First-principles data

DFT-r2SCAN predicts that Pt3Fe2Mn3 (R-3m) has a volume of 14.4 Å³ per atom. PBE0 gives OsMg2TlO6 (C2) a volume of 11.9 Å³ per atom. r²SCAN+D4 gives Bi4As2Te3 (P-3m1) a volume of 31.4 Å³ per atom. r²SCAN+rVV10 gives NbRuO5 (Cc) a volume of 11.2 Å³ per atom. r²SCAN+rVV10 gives Ca5CAs2 (P-1) a volume of 24.9 Å³ per atom. DFT-r2SCAN gives Ag2W5Mg3 (Cmme) a volume of 16.9 Å³ per atom. r²SCAN+rVV10 gives SnCoNiCuS4 (P21) a volume of 18.8 Å³ per atom. r²SCAN+U predicts that NaCr2OF5 (Pmc21) has a volume of 11.8 Å³ per atom. r²SCAN+U gives FeCoNiCuO4 (P21/m) a volume of 10.9 Å³ per atom. r²SCAN+U gives V3Mg4O7 (I4/mmm) a volume of 9.7 Å³ per atom. DFT-r2SCAN gives Al2Ge3N4 (Pca21) a volume of 13.3 Å³ per atom. LAK gives Na2KP (Fm-3m) a volume of 22.4 Å³ per atom. DFT-r2SCAN gives Sc3WN5 (C2/c) a volume of 11.7 Å³ per atom. DFT-r2SCAN gives Mg2Zn2SiN4 (Pbca) (no spin) a volume of 11.8 Å³ per atom. r²SCAN+U gives InNiTlI6 (P4/nbm) a volume of 60.8 Å³ per atom. r²SCAN+U predicts that NiGeWO6 (P42nm) has a volume of 10.3 Å³ per atom.